Crystal & System & Functional & Result \\
\hline
pristine α-Al$_{2}$O$_{3}$(0001) & surface Al atom (bonded to 3 O, and to N of the adsorbate; 0.3 Å above the adsorbate-free surface's top heavy atom) beside intact adsorbed HNEt2, surface coverage 0.73 nm⁻² & r²SCAN+rVV10 & Al–O bond length 1.72 Å; aluminum–nitrogen bond distance to the adsorbate 1.97 Å \\
cubic In$_{2}$O$_{3}$ & W$_{In}$-Al$_{In}$ pair, q = +3, point group C1 & HSE06 at r²SCAN's lattice & d$_{min}$(Al–O) at the defect 1.825 Å \\